Calculated properties

formula; symmetry; functional; remark; magnetic moment [μB per atom]
AlRu3Fe2; P4/mmm; r2SCAN; -; 0.00
Ca4O3; Pm-3m; r2SCAN; -; 0.00
NiCs3O2; P4_2/mnm; r2SCAN; the magnetic order is undecided; 0.17
HgPbO3; R-3; r2SCAN; -; 0.00
Li2B3O4N; I-4m2; r2SCAN; -; 0.00
Y2Te2S; R-3m; r2SCAN+rVV10; -; 0.00
W2Zr3O10; P2_1/c; HSE06; -; 0.00
NbMnP; Pnma; r2SCAN; -; 0.00
CrMgN2; Pna2_1; r2SCAN; -; 0.50
CrSeI; I4_1md; r2SCAN+rVV10; -; 1.00
AlCo2Fe6; R-3; r2SCAN; -; 2.11
Sc2SrO2; C2/m; r2SCAN; -; 0.00
V3SeF7; C2/c; r2SCAN+U; -; 0.00
Sn2SrSe5; Pccn; r2SCAN+rVV10; -; 0.00
Ga2N; P3m1; r2SCAN; -; 0.00
AgMoAsS; P3m1; r2SCAN+rVV10; -; 0.00
Zn2Fe3N3; P63/mmc; r2SCAN; -; 0.00
Zn2Cu2O3; Pca2_1; r2SCAN; -; 0.00
Hf6Ge; I4/mmm; r2SCAN; -; 0.00
Ir2SiO7; C2/c; r2SCAN+rVV10; -; 0.00
ZnPdNa; Cmcm; r2SCAN; -; 0.00
Ga2Ge; Cmce; r2SCAN; -; 0.00
Mo3Co4ZnGe4; I-42m; r2SCAN+rVV10; -; 0.00
TiCo3S5; P-3m1; r2SCAN+rVV10; -; 0.03